First-principles data

Ti3SnN2 in P63/mmc by PBEsol with the coupling to phonons → electronic heat capacity coefficient γel 17.20 mJ/(mol K²)
tetragonal Pt₈In₂As (001) in P4/mmm by r2SCAN meta-GGA → E_surf 1.20 J/m²